Calculated properties

a search for surface states (r2SCAN+rVV10) predicts that ordered Hg0.5Cd0.5Al2Te4 [#5] has a calculated total extent of surface states into the band gap of 0.53 eV, a calculated energy by which filled surface states extend into the bandgap of 0.31 eV and a calculated energy depth to which empty surface states extend into the bandgap of 0.21 eV. a search for surface states (r2SCAN+rVV10) predicts that antiperovskite Mg3SbN (face: (1 1 0), atoms: as cut) has a calculated total extent of surface states into the band gap of 1.22 eV. a search for surface states (r2SCAN) predicts that ZnAl2As2Te [Cmc21] has a calculated total extent of surface states into the band gap of 0.11 eV, a calculated energy by which filled surface states extend into the bandgap of 0.00 eV and a calculated energy depth to which empty surface states extend into the bandgap of 0.11 eV. a search for surface states (r2SCAN+rVV10) predicts that MgBe4Se2S3 [#36] (remark: may differ on a face or cut of like energy) has a calculated total extent of surface states into the band gap of 0.14 eV, a calculated energy by which filled surface states extend into the bandgap of 0.00 eV and a calculated energy depth to which empty surface states extend into the bandgap of 0.14 eV. a search for surface states (r2SCAN) gives X2-Y2SiO5 (remark: may differ on a face or cut of like energy) a calculated total extent of surface states into the band gap of 0.72 eV, a calculated energy by which filled surface states extend into the bandgap of 0.19 eV and a calculated energy depth to which empty surface states extend into the bandgap of 0.53 eV. a search for surface states (r2SCAN) predicts that Zn5BeGa2Al10O24 [C2] (remark: may differ on a face or cut of like energy) has a calculated total extent of surface states into the band gap of 0.57 eV, a calculated energy by which filled surface states extend into the bandgap of 0.43 eV and a calculated energy depth to which empty surface states extend into the bandgap of 0.13 eV. a search for surface states (r2SCAN+rVV10) predicts that Mg6ZnAlSbTe7 [Pma2] (remark: may differ on a face or cut of like energy) has a calculated total extent of surface states into the band gap of 0.04 eV, a calculated energy by which filled surface states extend into the bandgap of 0.04 eV and a calculated energy depth to which empty surface states extend into the bandgap of 0.00 eV. a search for surface states (r2SCAN) gives Al4Ge3O12 [#12] a calculated total extent of surface states into the band gap of 0.99 eV, a calculated energy by which filled surface states extend into the bandgap of 0.64 eV and a calculated energy depth to which empty surface states extend into the bandgap of 0.36 eV. a search for surface states (r2SCAN) gives BeGeN2 [#55] a calculated total extent of surface states into the band gap of 0.04 eV, a calculated energy by which filled surface states extend into the bandgap of 0.00 eV and a calculated energy depth to which empty surface states extend into the bandgap of 0.04 eV. a search for surface states (r2SCAN) gives Lu4Sn3O12 [#2] (remark: may differ on a face or cut of like energy) a calculated total extent of surface states into the band gap of 0.38 eV, a calculated energy by which filled surface states extend into the bandgap of 0.38 eV and a calculated energy depth to which empty surface states extend into the bandgap of 0.00 eV. a search for surface states (r2SCAN+rVV10) predicts that ZnBe2S3 [#44] (remark: may differ on a face or cut of like energy) has a calculated total extent of surface states into the band gap of 0.22 eV, a calculated energy by which filled surface states extend into the bandgap of 0.00 eV and a calculated energy depth to which empty surface states extend into the bandgap of 0.22 eV. a search for surface states (r2SCAN) predicts that BeSi4O9 [C2] (remark: may differ on a face or cut of like energy; a learned potential puts a cut that couldn't be used 0.95 J/m² lower) has a calculated total extent of surface states into the band gap of 4.20 eV, a calculated energy by which filled surface states extend into the bandgap of 2.91 eV and a calculated energy depth to which empty surface states extend into the bandgap of 1.29 eV.